Computed values

## 4H-SiC (P6₃mc), complex of a vanadium-on-Si substitution and a F-on-C substitution, 4H polytype, charge -1, spin 3/2, on the hexagonal site of Si and the quasi-cubic site of C, about Cs symmetry, nucleus: V with 1 F at 1.97 Å and 3 C at 2.04 to 2.13 Å, part of the defect and with the most spin
PBEsol on HSE06 geometries results
remark: not checked against measurements
C_Q(⁵¹V): 6.70 MHz